At the DD-RSH-CAM level, the point defect Ir$_{\mathrm{Al}}$ in wurtzite AlN shows a distance between Ir and its nearest neighbor N in the +2 charge state of 1.90 Å, a magnitude of the Ir displacement from its lattice site for defect charge +2 of 0.16 Å, a distance between Ir and its nearest neighbor N in the +1 charge state of 1.98 Å, a magnitude of the Ir displacement from its lattice site for defect charge +1 of 0.19 Å, a distance between Ir and its nearest neighbor N in the 0 charge state of 2.05 Å and a magnitude of the Ir displacement from its lattice site for defect charge 0 of 0.13 Å.
At the CCSD(T)//ωB97X-D3(BJ) level, the gas-phase electron-impact dissociative ionization Al(SiCl₃)Cl₂ + e⁻ → SiCl₃⁺ + AlCl₂ + 2e⁻ (remark: not checked against measurements) shows a thermochemical reaction threshold ΔE(0 K) of 10.88 eV.